Computed values

Cs3RbCl4 (space group Cmmm), +1% uniaxial strain along [010] | PET-OMat-S (machine-learned potential) | strain energy 0.350 meV per atom | σ_uniaxial (tensile > 0) 0.315 GPa
B2 IrAl (space group Pm-3m, #221) | revPBE | volume per atom 13.8 Å³/atom
RuRh (space group P2/m), +2.25% biaxial strain in the (010) plane | rev-vdW-DF2 | total density of states (TDOS) at E_F 1.188 states/eV per atom
marcasite-type FeSe2, +2% biaxial strain in the (010) plane | DFT (PBE) | strain energy 11.36 meV per atom | avg. in-plane stress (+ = tension) 5.354 GPa